DFT results

One NH3 molecule in hydrogenated amorphous silicon nitride (SiN:H) with 20% H (modelled as Si44N62H26) (at one cell's bottleneck, in a ring of 8 Si and 8 N atoms, centred 1.26 Å from the nearest atom of the undisturbed glass, closest contact H to N 1.48 Å) was studied in rev-vdW-DF2 on r2SCAN+rVV10 geometries (remark: not checked against measurements; the glass is a bond-switching model; for the intact gas, which may also react with the glass), where its overall permeation barrier along the optimal minimum-energy path (MEP) through the glass, referenced to the isolated gas species equals 1.81 eV and its migration barrier from the lowest-energy site to the highest saddle point on the most favorable path through the glass equals 2.88 eV. One H2O molecule in Ga₂O₃ in the amorphous state was studied in r2SCAN on r2SCAN+rVV10 geometries (remark: not checked against measurements; a learned potential made the glass; for the intact gas, which may also react with the glass; may be too low, as a cell with no path isn't counted; in some cells the gas reacts beyond the saddle, or one of the path's saddles is unconfirmed, so the barrier may be too low), where its barrier to permeation (highest point of the easiest path through the glass, relative to the free gas, median from one cell) equals 2.39 eV. Within r2SCAN on r2SCAN+rVV10 geometries, one CH4 molecule in hydrogenated amorphous carbon (a-C:H) with 36% H (modelled as C96H54) (at one cell's bottleneck, in a ring of 28 C atoms, centred 1.35 Å from the nearest atom of the undisturbed glass, closest contact H to H 1.75 Å) (remark: not checked against measurements; the glass is a bond-switching model) is found to have an overall permeation barrier along the optimal minimum-energy path (MEP) through the glass, referenced to the isolated gas species of 2.74 eV and a migration barrier from the lowest-energy site to the highest saddle point on the most favorable path through the glass of 2.05 eV. One Kr atom in Si₄O₅N₂ in the amorphous state (diffusion bottleneck of a single cell, in an Si6N1O5 ring, centered 1.96 Å from the closest atom of the guest-free glass, closest contact d(Kr–O) = 2.61 Å) was studied in PBE0-D3(BJ) on r2SCAN+rVV10 geometries (remark: not checked against measurements; a learned potential made the glass), where its overall permeation barrier along the optimal minimum-energy path (MEP) through the glass, referenced to the isolated gas species equals 3.05 eV and its migration barrier from the lowest-energy site to the highest saddle point on the most favorable path through the glass equals 3.32 eV. Within rev-vdW-DF2 on r2SCAN+rVV10 geometries, one N2 molecule in amorphous Si₄₀C₄₄H₆₀ (SiC:H, [H] = 42 at.%) (bottleneck of one cell, ring atoms: 9 Si and 9 C, center to nearest atom of unperturbed glass: 1.45 Å, shortest contact: 1.95 Å for N–H) (remark: not checked against measurements; the glass is a bond-switching model) is found to have an overall permeation barrier along the optimal minimum-energy path (MEP) through the glass, referenced to the isolated gas species of 2.09 eV and a migration barrier from the lowest-energy site to the highest saddle point on the most favorable path through the glass of 2.00 eV. One N2 molecule in amorphous SiO2 of ordinary density, built by bond switching (at one cell's bottleneck, in a ring of 7 Si and 7 O atoms, centred 2.38 Å from the nearest atom of the undisturbed glass, closest contact N to O 2.55 Å) was studied in PBE0-D3(BJ) on r2SCAN+rVV10 geometries (remark: the same calculation in r2SCAN+rVV10 missed its lab check on average over such films; the glass is a bond-switching model), where its overall permeation barrier along the optimal minimum-energy path (MEP) through the glass, referenced to the isolated gas species equals 0.64 eV and its migration barrier from the lowest-energy site to the highest saddle point on the most favorable path through the glass equals 0.89 eV. One H2 molecule in Ta₂O₅ in the amorphous state (at the bottleneck of one simulation cell, within a ring of 8 Ta and 8 O, centered 1.5 Å from the nearest atom of the unperturbed glass, shortest contact H···O 1.86 Å) was studied in r2SCAN+rVV10 (remark: not checked against measurements; a learned potential made the glass; bonds of the glass change; a lower path may be missing; the top is approximate, as no saddle converged), where its overall permeation barrier along the optimal minimum-energy path (MEP) through the glass, referenced to the isolated gas species equals 1.06 eV, its migration barrier from the lowest-energy site to the highest saddle point on the most favorable path through the glass equals 1.16 eV and its zero-point contribution to the permeation barrier equals 0.18 eV. One CH4 molecule in organosilicate glass (SiCOH) with CH2 as a quarter of its bridges (modelled as Si32C16O48H32) was studied in r2SCAN+rVV10 (remark: not checked against measurements; the glass is a bond-switching model; in some cells one of the path's saddles is unconfirmed, so the barrier may be too low), where its overall permeation barrier along the optimal minimum-energy path (MEP) through the glass, referenced to the isolated gas species (5-cell median) equals 0.81 eV, its ZPE-corrected permeation barrier (highest point on the lowest-barrier path through the glass, relative to the free gas, median of 5 cells) equals 0.92 eV, its median of ETS − E_min for diffusion over 5 cells (TS: highest point of the easiest path through the glass, min: lowest-energy site) equals 1.11 eV and its ZPE-corrected diffusion barrier (highest point on the lowest-barrier path through the glass, relative to the most stable site, median of 5 cells) equals 1.17 eV. One He atom in porous carbon-doped oxide (SiCOH) with a methyl-to-silicon ratio of 2:3 (Si₂₇C₁₈O₄₅H₅₄ supercell) (closest guest–host pair He···H at 3.22 Å, in one cell's bottleneck centred 3.19 Å from the nearest atom of the glass without the guest) was studied in r2SCAN+rVV10 (remark: not checked against measurements; the glass is a bond-switching model), where its overall permeation barrier along the optimal minimum-energy path (MEP) through the glass, referenced to the isolated gas species equals -0.01 eV, its migration barrier from the lowest-energy site to the highest saddle point on the most favorable path through the glass equals 0.02 eV and its zero-point contribution to the permeation barrier equals 0.01 eV. Within PBE0-D3(BJ) on r2SCAN+rVV10 geometries, one CO molecule in P-doped silica glass (PSG, atomic P/Si = 1/8, Si₃₂P₄O₇₄ supercell) (closest guest–host pair C···O at 2.58 Å, in one cell's bottleneck centred 2.24 Å from the nearest atom of the glass without the guest) (remark: not checked against measurements; the glass is a bond-switching model; what the saddle joins is unconfirmed; the top is approximate, as no saddle converged) is found to have an overall permeation barrier along the optimal minimum-energy path (MEP) through the glass, referenced to the isolated gas species of 0.78 eV and a migration barrier from the lowest-energy site to the highest saddle point on the most favorable path through the glass of 1.03 eV. One Ne atom in Si₂N₂O in the amorphous state (passing through a ring of 5 Si, 4 N and 1 O at one cell's bottleneck, centered 2.07 Å from the nearest atom of the glass before gas insertion, closest approach Ne to N 2.31 Å) was studied in r2SCAN on r2SCAN+rVV10 geometries (remark: not checked against measurements; a learned potential made the glass), where its overall permeation barrier along the optimal minimum-energy path (MEP) through the glass, referenced to the isolated gas species equals 1.88 eV and its migration barrier from the lowest-energy site to the highest saddle point on the most favorable path through the glass equals 1.79 eV. Within PBE0-D3(BJ) on r2SCAN+rVV10 geometries, one H2 molecule in non-crystalline sp² BN (bottleneck site of one supercell, within a ring formed by 8 B and 8 N atoms, centred 2.03 Å from the closest atom of the undistorted network, shortest contact H···B = 2.16 Å) (remark: not checked against measurements; the glass is a bond-switching model; for the intact gas, which may also react with the glass) is found to have an overall permeation barrier along the optimal minimum-energy path (MEP) through the glass, referenced to the isolated gas species of 0.43 eV and a migration barrier from the lowest-energy site to the highest saddle point on the most favorable path through the glass of 0.57 eV.